DFT results

Calculations on K2MgZnF6 (Fm-3m, #225) with DFT-LDA (remark: doubtful: it includes the strain energy of another functional's geometry) yield a ΔH_mix relative to KMgF3 (Pm-3m) and KZnF3 (Pm-3m) of 1.633 meV/atom.